DFT results

Strontium incorporated on the yttrium sublattice (next to 6 Ag and 4 Au) in Y2AuAg3 (space group No. 99) (1 out of 8) was studied in r²SCAN+SOC, where its near-Fermi-level density of states (DOS, window half-width ≈ 0.4 eV) equals 0.359 states/eV per atom. GaBAs2 (space group No. 156) was studied in r²SCAN, where its lattice parameter a equals 3.698 Å and its c equals 18.35 Å. Within r²SCAN+rVV10, the (001) surface of Ta2Mn (space group I4/mmm) (4.8 Å film) is found to have a calculated VBM–CBM gap of 0.00 eV. Within r²SCAN, a neutral Mg vacancy in Mg2HfGa5 (space group P-1) (32-atom cell) is found to have a near-Fermi-level density of states (DOS, window half-width ≈ 0.4 eV) of 0.334 states/eV per atom. Within r²SCAN, a (110) slab of Pd4AuSn (space group No. 12) (slab thickness = 14.2 Å) is found to have a mean NN distance of 2.739 Å, a slab thickness between the outermost nuclei of 12.83 Å and a shortest interatomic contact of 2.646 Å. Within GGA-PBEsol, CoNi3Cu3 (space group No. 8) is found to have a total magnetic moment per atom of 0.46 μB/atom. Within PET-OMat-S (machine-learned potential), a neutral vacant aluminum site in YCu3Al2 (space group No. 191) (relative to the pure elements, supercell of 54 atoms) is found to have a defect formation energy of 1.55 eV. Within HSE, a (10-11) slab of Ag7In6 (space group No. 166) (slab thickness = 14.4 Å) (remark: doubtful: it includes the strain energy of another functional's geometry) is found to have a surface energy per unit area of 0.54 J m-2.